## hexagonal Hf$_5$Si$_3$(0001)/trigonal CaZn$_2$P$_2$(0001) Schottky contact
r2SCAN+rVV10 with HSE06 band edges results
remark: this method failed a lab check: a barrier's change between two metals on one substrate
Φ$_{Bn}$: 0.51 eV
Φ$_{Bp}$: 0.98 eV

## La$_2$Sn$_5$/AlGaN$_2$(10$\bar{1}$0) Schottky contact
r2SCAN with HSE06 band edges results
remark: this method failed its lab check
Φ$_{Bn}$: 2.01 eV
Φ$_{Bp}$: 2.17 eV

## Ta$_3$Sb/CdS(0001) Schottky contact
r2SCAN with HSE06 band edges results
remark: this method failed its lab check
Φ$_{Bn}$: 0.15 eV
Φ$_{Bp}$: 2.01 eV

## orthorhombic YGe(001)/cubic AgCl(100) Schottky contact
r2SCAN+rVV10 with HSE06 band edges results
remark: this method failed a lab check: a barrier's change between two metals on one substrate
Φ$_{Bn}$: -0.02 eV
Φ$_{Bp}$: 2.37 eV

## HfN/Si(110) Schottky contact
r2SCAN with HSE06 band edges results
remark: this method failed its lab check
Φ$_{Bn}$: 0.36 eV
Φ$_{Bp}$: 0.76 eV

## 4H-SiC(0001) contacted by Ti(0001), with chlorine in an interstitial site at the interface, 3.05×10¹⁴/cm²
r2SCAN results
remark: the cell has a built-in field; a lone dopant may differ; an idealized interface; this method failed its lab check on Si and Ge
Φ$_{Bn}$: 0.97 eV
hole Schottky barrier height: 1.63 eV

## tetragonal SrNb$_4$O$_6$(001)/monoclinic Li$_3$TaO$_4$(001) Schottky contact
r2SCAN+rVV10 with HSE06 band edges results
remark: this method failed a lab check: a barrier's change between two metals on one substrate
Φ$_{Bn}$: 2.18 eV
Φ$_{Bp}$: 3.98 eV

## Ir2Si on AlGaAs2(110)
r2SCAN with HSE06 band edges results
remark: this method failed its lab check
Φ$_{Bn}$: 1.06 eV
Φ$_{Bp}$: 0.68 eV

## C15 YRh$_2$(111)/cubic InSb(111)A Schottky contact
r2SCAN+rVV10 with HSE06 band edges results
remark: this method failed a lab check: a barrier's change between two metals on one substrate
Φ$_{Bn}$: -0.14 eV
Φ$_{Bp}$: 0.23 eV

## tetragonal SrGa$_4$(112)/tetragonal PdS(001) Schottky contact
r2SCAN+rVV10 with HSE06 band edges results
remark: this method failed a lab check: a barrier's change between two metals on one substrate
Φ$_{Bn}$: -0.15 eV
Φ$_{Bp}$: 1.04 eV

## PtTe$_2$/1L HfSe$_2$ junction
r2SCAN+rVV10 with HSE06 band edges results
remark: this method failed a lab check: a barrier's change between two contacts, against spectra
Φ$_{Bn}$: 0.227 eV
Φ$_{Bp}$: 0.909 eV

## P63/mmc La(0001) on R-3 ZnSnF6(01-12)
r2SCAN+rVV10 with HSE06 band edges results
remark: this method failed a lab check: a barrier's change between two metals on one substrate
Φ$_{Bn}$: 0.16 eV
Φ$_{Bp}$: 6.16 eV